DFT results

compound; system; method; remark; initial-state contribution to the O 1s binding energy shift from the average over O atoms in the defect-free film [eV]; initial-state O 1s core-level shift (CLS) from the same atom's binding energy in the pristine structure [eV]
amorphous InGaZnO4 cooled from the melt at 270 K/ps; "O atom (neighbours Zn at 1.85 Å (which has 3 O), In at 2.03 Å (4 O), In at 2.22 Å (6 O); 3.19 Å from the defect) at an O vacancy (charge +2; the missing O was bonded to 2 In and 1 Zn; nearest metals Zn at 2.0 Å, In at 2.0 Å, In at 2.6 Å, Ga at 3.1 Å and Ga at 3.2 Å)"; r²SCAN; "not checked against measurements; a learned potential made the glass; without the cell's charged background, about 0.2 eV higher per unit of positive charge; with the core hole its sign may differ"; 0.26; 0.76